Au2CuIn (Pmmn); PBEsol; volume: 16.6 Å³/atom